DFT results

compound	case	functional	remark	result
β-phase Si$_3$N$_4$ (0001) surface with areal densities of 6.0 NH$_2$/nm² and 6.0 NH/nm²	band of the antisymmetric N-H stretch of weakly hydrogen-bonded NH2 bonded to Si (2 modes per cell) at the reacting site after the step N-H* + Mo(NtBu)2(NMe2)2 → N-Mo(NtBu)2(NMe2)* + HNMe2, 1.5 nm² per periodic cell	r2SCAN+rVV10	such values missed their lab check in r2SCAN+rVV10; the product may have lower forms	harmonic vibrational frequency of the band's lowest mode 3588 cm-1; harmonic frequency ω of the band's highest-frequency mode 3606 cm-1
clean Ru(0001)	band of the bend of CH bonded to two C and Ru (mixed with the bend of CH bonded to two C; the 3rd highest in wavenumber of 6 such; 2 modes per cell) at the reacting site before the step C5H5* + H* → CpH (earlier: CpH dissociates at a bond to H), 1.0 nm² per periodic cell	r2SCAN+rVV10	such values missed their lab check in r2SCAN+rVV10	harmonic vibrational frequency of the band's lowest mode 1033 cm-1; harmonic frequency ω of the band's highest-frequency mode 1056 cm-1
α-cristobalite SiO$_2$(101) with a single-silanol density of 4.9 nm⁻²	band of the Si-O stretch of OH bonded to Hf and Si (mixed with the torsion of OH bonded to Si; 2 modes per cell) at the reacting site before the step Hf-O-H* + InMe3 → Hf-O-InMe2* + CH4 (earlier: HfCl4 binds at O-H and loses Cl as HCl, then H2O replaces the grafted group's Cl with OH, releasing HCl (three times)), 1.6 nm² per periodic cell	r2SCAN+rVV10	such values missed their lab check in r2SCAN+rVV10	harmonic vibrational frequency of the band's lowest mode 839 cm-1; harmonic frequency ω of the band's highest-frequency mode 857 cm-1; harmonic vibrational frequency for an electric field normal to the surface 856 cm-1; harmonic frequency for in-plane polarization 841 cm-1
amorphous InGaZnO4 with 6.9 OH per nm²	band of the rock of CH3 bonded to C (mixed with the rock of CH2 bonded to C and O; the highest in wavenumber of 3 such; 3 modes per cell) at the reacting site after the step O-H* + Si(OEt)4 → O-Si(OEt)3* + EtOH, 1.2 nm² cell	r2SCAN+rVV10	such values missed their lab check in r2SCAN+rVV10; one small patch, and a learned potential made the glass; the product may have lower forms	harmonic vibrational frequency of the band's lowest mode 1177 cm-1; harmonic frequency ω of the band's highest-frequency mode 1188 cm-1